With DD-PBE0 on HSE06 geometries, we obtain for the S–H complex (S_As–Hᵢ) in ZB gallium arsenide (charge +1, spin 1/2, about C3v symmetry, nucleus: As with 4 Ga at 2.44 to 2.45 Å, 8.52 Å from the atom with the most spin, mean of 3 alike) (remark: this charge is never the stable one; rough, as it's sensitive to the k-mesh) a CQ(⁷⁵As) of -5.34 MHz.